CaIrSn3 (I4mm), (100) surface, 9.5 Å film | WC | average DOS within approximately ±0.2 eV of the Fermi level: 0.515 states/eV per atom
D03 Ta3W | HSE | average DOS within approximately ±0.2 eV of the Fermi level: 0.851 states/eV per atom | mean Fermi velocity ⟨v_F⟩: 7.324 10⁵ m/s
B19 MoPt(110), 7.0 Å film | GGA-PBEsol | average DOS within approximately ±0.2 eV of the Fermi level: 1.088 states/eV per atom
tetragonal ZrTaSi(001) (I4/mmm), 21.9 Å film | GGA-PBEsol | average DOS within approximately ±0.2 eV of the Fermi level: 0.639 states/eV per atom
orthorhombic Mo2C (Pnnm) | r²SCAN | average DOS within approximately ±0.2 eV of the Fermi level: 0.544 states/eV per atom
orthorhombic Ti5Ir6Zn(001) (Immm), 6.2 Å film | GGA-PBEsol | average DOS within approximately ±0.2 eV of the Fermi level: 0.960 states/eV per atom
Rh3PtAl4 (P4/mmm), (110) surface, 8.3 Å film | r²SCAN | average DOS within approximately ±0.2 eV of the Fermi level: 0.392 states/eV per atom
hexagonal IrB3 (P-6m2) | r²SCAN+D3(BJ)+SOC | average DOS within approximately ±0.2 eV of the Fermi level: 0.383 states/eV per atom | mean Fermi velocity ⟨v_F⟩: 5.785 10⁵ m/s